When SrCa5S6 (C2/m) is calculated with DFT-PBEsol (remark: doubtful), the conduction-band effective mass is 0.40 mₑ.
When Bi2Te2O7 (C2/m, #12) is calculated with DFT-r2SCAN, the conduction-band effective mass is 0.70 mₑ.
When BaSr3N2FBr (P2/m, #10) is calculated with DFT-r2SCAN (remark: doubtful), the conduction-band effective mass is 0.59 mₑ.
When ZrGe2N4 (I-42d, #122) is calculated with DFT-r2SCAN, the conduction-band effective mass is 0.72 mₑ.
We ran TM on Li2SnS2Se (Cmc21, #36) and found that its conduction-band effective mass is 0.44 mₑ.
When Ca2Bi2TeSe3Br2 (Cm, #8) is calculated with DFT-PBEsol, the conduction-band effective mass is 0.25 mₑ.
We ran DFT-r2SCAN on AgCd2AlS4 (Ama2) and found that its conduction-band effective mass is 0.21 mₑ.
We ran DFT-PBEsol on ordered FrAg2CuTe1.5S0.5 (Cm, #8) and found that its conduction-band effective mass is 0.53 mₑ.